At the r2SCAN meta-GGA level, interstitial H in a-InGaZnO4 at a reduced density of 5.53 g/cm³ (Δμ = 0 relative to ½H2, E_F = CBM, sample 5 with 168 atoms) (remark: a learned potential made the glass; the activation energy is too high, to judge by measurements) shows an E_f + E_m (lowest formation energy, long-range migration barrier), q = +1 of 0.01 eV.